First-principles data

[PBE] GaAlN2 (#8), (001) plane strained biaxially by +2%: calculated smallest valence-to-conduction band gap at the same k-point = 2.532 eV
[HSE06@PBE] Hg2ClI (#107), +1% axial strain in the [110] direction: calculated smallest valence-to-conduction band gap at the same k-point = 3.356 eV
[PBE] Au2Ni3In2 (#8): mean radius of the first coordination shell around the indium site = 2.708 Å
[MACE-MPA-0 (machine-learned potential)] naquite (iron monosilicide), (111) plane strained biaxially by -1%: E_strained − E_unstrained = 2.746 meV/atom, mean in-plane stress (negative in compression) = -4.165 GPa
[PBEsol] Ba3TaTi2O9 (P4/mmm) (remark: doubtful: it includes the strain energy of another functional's geometry): formation enthalpy = -3.14 eV per atom
[PET-OMat-S (machine-learned potential)] LaNi3Sn2 (#191): atomic volume = 18.7 A^3/atom
[PET-OMat-S (machine-learned potential)] 312 MAX phase Ti3C2Ge, P = 4.5 GPa: atomic volume = 12.1 A^3/atom
[r2SCAN] TiF2Cl2 (Cmmm), -1% biaxial strain in the (010) plane (remark: doubtful): electron band mass = 1.43 m0
[r2SCAN] LaScCr2O6 (R3), at 5 GPa: magnetization M = 0.00 μB per atom
[LDA] Pb2SSe, 2D sheet, uniaxial strain εxx = +1%, x ∥ shortest lattice vector (remark: doubtful): EA = 3.51 eV
[HSE06@PBE] GaAlSb2 (#160): calculated band-gap energy = 0.89 eV
[PBE] rhombohedral indium(III) oxide, (0001) plane strained biaxially by +2% (remark: doubtful): ε∞ (isotropic average) = 5.613, polarization-averaged long-wavelength refractive index = 2.369; vs experiment: unstrained In2O3 (Ia-3): electronic permittivity 4.5, refractive index 2.1
[MACE-MPA-0+D3(BJ) (machine-learned potential)] zirconium diselenide (ZrSe2) (#164), -1% axial strain in the [1-100] direction: softest optical mode frequency at q = 0 (negative if unstable) = 133.3 cm-1
[rev-vdW-DF2] TiSSe (P3m1), on the lattice of HfSSe: isotropic shear modulus μ (Hill approximation) = 16.32 GPa, aggregate Young's modulus Y (VRH) = 36.33 GPa, second-order elastic constant C11 = 78.02 GPa, second-order elastic constant C12 = 10.19 GPa, second-order elastic constant C13 = 0.27 GPa
[HSE06@PBE] cubic cesium lead trifluoride, +1% [111] uniaxial strain, lateral dimensions fixed: calculated smallest valence-to-conduction band gap at the same k-point = 3.358 eV
[PBE] Sn3Si5 (C2/c), -2.4% uniaxial strain along [100]: longest Si bond length in the first coordination shell = 2.640 Å, mean transverse strain ε_trans = 0.511 %
[SevenNet-l3i5 (machine-learned potential)] Hg5STe4 (R3m): isotropic shear modulus μ (Hill approximation) = 11.75 GPa, aggregate Young's modulus Y (VRH) = 31.66 GPa, second-order elastic constant C11 = 54.83 GPa, second-order elastic constant C12 = 26.68 GPa, second-order elastic constant C13 = 21.93 GPa, second-order elastic constant C33 = 60.37 GPa
[PBEsol] MgMnF4 (#65): magnetization M = 0.83 μB per atom
[PBE] Sn3GeO8 (#3), +2% axial strain in the [010] direction: electron band mass = 0.12 m0
[HSE06] SnMgO2 (Imma): calculated smallest valence-to-conduction band gap at the same k-point = 2.906 eV
[LDA] Mo2S3Se, 2D sheet (remark: doubtful): IP = 5.79 eV
[GFN1-xTB (tight binding)] Ga3BAs4 (P-43m): isotropic shear modulus μ (Hill approximation) = 31.99 GPa, aggregate Young's modulus Y (VRH) = 83.15 GPa, second-order elastic constant C11 = 102.8 GPa, second-order elastic constant C12 = 52.35 GPa, second-order elastic constant C44 = 37.50 GPa, Poisson's ratio (Voigt–Reuss–Hill average) = 0.300
[PBEsol] Na3Cl2Br (#139), (110) plane strained biaxially by +1%: atomic volume = 23.7 A^3/atom
[PBEsol] AlBiO4 (#154): atomic volume = 15.3 A^3/atom